First-principles data

At the r²SCAN+rVV10 level, Hf₀.₅Zr₀.₅O₂ (polar orthorhombic Pca2₁) doped with Sc on 6.25% of the cation sublattice and charge-balanced by vacancies on 1.56% of O sites (clamped to the polar phase's (111) plane at -3% biaxial strain, in its own lowest orientation, one quasi-random Hf15Zr15Sc2O63 cell) shows an effective coordination number of Sc of 6.3, a mean bond length of Sc of 2.114 Å, an effective coordination number of Hf of 6.7, a mean bond length of Hf of 2.107 Å, an effective coordination number of Zr of 6.7 and a mean bond length of Zr of 2.120 Å.
At the r²SCAN+rVV10 level, ZrO₂ (polar orthorhombic Pca2₁) doped with Sc on 6.25% of the cation sublattice and charge-balanced by vacancies on 1.56% of O sites (clamped to the polar phase's (111) plane at +1% biaxial strain, in its own lowest orientation, one quasi-random Zr30Sc2O63 cell) shows an effective coordination number of Sc of 6.1, a mean bond length of Sc of 2.142 Å, an effective coordination number of Zr of 6.6, a mean bond length of Zr of 2.147 Å, an effective coordination number of O of 3.4 and a mean bond length of O of 2.147 Å.